According to r²SCAN+SOC, CsRb2Au3P2 [#166] has a magnitude of the valence-band spin splitting of 0.00 meV, a coefficient α of the SOC-induced valence-band spin splitting of 0.00 eV Å, a conduction-band spin splitting of 0.00 meV and a coefficient α of the linear-in-k spin splitting in the conduction band of 0.00 eV Å.
According to r2SCAN, Pd3AuSn2 [#164] has a L* (CIELAB colour) of 79, an a* of -1, a CIE 1976 b* coordinate of 8 and a CIELAB chroma C* of 8.
At the r2SCAN level, Hf2RuPdBi2 [#122] shows an E_hull of 31 meV/atom, a cohesion energy of 5.13 eV atom⁻¹, a density of 12.36 g/cm3 and a formation energy per atom including spin-orbit coupling of -0.465 eV atom⁻¹.
At the r²SCAN+rVV10 shifted to the HSE06 gap level, C16H18CuN4O12 [#2] shows a real part of the refractive index at 589 nm with the electric field 16° off the b axis of 1.50, a refractive index at 589 nm in a direction 50° from the a axis of 1.79 and a refractive index at 589 nm at 34° to the c axis of 1.89.
At the r²SCAN+rVV10 level, Cs5AtBr4 [Immm] shows a closest Cs–Br contact distance of 3.59 Å and a closest Cs–At contact distance of 3.69 Å.
At the r2SCAN level, silver hexafluoroarsenate (AgAsF6) [#225] shows an electron effective mass of 0.59 mₑ.
At the r2SCAN level, Mg5Ag2 [#72] shows an Ag 4d orbital occupancy per atom of 9.9 and a band center ε_4d − EF of occupied Ag states of -5.43 eV.
According to r2SCAN, ScTiFe2 [#123] has a plasma frequency of 4.93 eV, an rms band velocity at the Fermi level of 3.84 ×10⁵ m/s, a figure of merit ρ0λ of 8.98 ×10⁻¹⁶ Ω m², a minimum plasma frequency of 4.47 eV, a largest principal value of ωp of 5.14 eV and a ρλ along the most favorable axis of 7.70 ×10⁻¹⁶ Ω m².
According to r²SCAN+rVV10, MgSnN [#12] has a ρλ figure of merit along the worst transport axis of 146 ×10⁻¹⁶ Ω m².
According to r²SCAN shifted to the HSE06 gap, In2IrO6 [P42/mnm] has a long-wavelength index of refraction of 2.85, an electronic part of the relative permittivity (εel) of 8.11, an index of refraction at 589 nm of 2.15, an optical anisotropy Δn in the long-wavelength limit of 0.043, an optical anisotropy Δn (589 nm) of 0.224 and a lowest photon energy with direct absorption coefficient α_dir ≥ 1 μm⁻¹ of 1.42 eV.
At the r2SCAN level, Zr2VPdN [#123] shows a K0 of 175 GPa.
At the r2SCAN level, Zn4Ga5Al2 [#71] shows an interband ε2 at 0.5 eV of 228, an interband ε2 at 0.75 eV of 133, an interband ε2 at 1 eV of 88, an interband ε2 at 1.25 eV of 86, an interband ε2 at 1.5 eV of 58 and an interband ε2 at 2 eV of 34.